Q: What does r2SCAN+rVV10 give for the band of the torsion of OH bonded to Si (mixed with the rock of CH3 bonded to C; the higher in wavenumber of 2 such; one mode per cell) at the reacting site after the step O-H* + SiMe3(NEt2) → O-SiMe2(NEt2)* + CH4 on α-cristobalite SiO₂(101) surface with 4.9 single silanol groups per nm² (lateral cell size 1.6 nm²) (remark: not checked against measurements; the product may have lower forms)?
A: The infrared intensity (per cell, field normal to the surface) is 10 km/mol.